crystal  symmetry  functional  result
monoclinic Y5ScN6  C2/m  r²SCAN  highest lattice vibrational frequency 596 cm⁻¹; ⟨ωph⟩ 304 cm⁻¹; Debye temperature from the mean phonon frequency 583 K; maximum phonon gap width Δω_max 0 cm⁻¹; energy of zero-point lattice vibrations 56.5 meV per atom; specific heat cv at 298 K 0.429 J g⁻¹ K⁻¹
Sr3Ga2N4  C2/c  r²SCAN  highest lattice vibrational frequency 650 cm⁻¹; highest zone-center longitudinal optical phonon frequency 650 cm⁻¹; ⟨ωph⟩ 283 cm⁻¹; Debye temperature from the mean phonon frequency 544 K; maximum phonon gap width Δω_max 12 cm⁻¹; energy of zero-point lattice vibrations 52.7 meV per atom